Calculated properties

| Compound | Symmetry | Method | ΔE(VB1–VB2) [eV] |
|---|---|---|---|
| Ag2CaF8Zr | I-4 | DFT-r2SCAN | 0.22 |
| OSi2Sr6 | P2_1/c | DFT-r2SCAN | 0.00 |
| Cu2GeS4Sr | Pmn2_1 | DFT-r2SCAN | 0.09 |
| Ba2SrBi6Ta6O27 | Immm | DFT-r2SCAN | 0.01 |
| C13H12Cl2O6Zn | P-1 | r2SCAN+rVV10 | 0.01 |
| CsNdS4Sn | P2_1/m | r2SCAN+rVV10 | 0.22 |
| mückeite (BiCuNiS3) | - | DFT-r2SCAN | 0.00 |
| Al2NdO6Pm | Imm2 | DFT-r2SCAN | 0.01 |